With rev-vdW-DF2, we obtain for molybdenum on the tungsten site (Mo_{W}) in W2TiCN2 (#187) (1 out of 8) a density of states within about 0.4 eV of the Fermi level of 0.252 states/eV per atom. Calculations on FeCuOSe (#156) with r²SCAN (remark: not the ground state) yield a density of states within about 0.4 eV of the Fermi level of 0.565 states/eV per atom, a spin polarisation near the Fermi level of -52.03 % and a largest spin moment on one atom of 3.448 μB.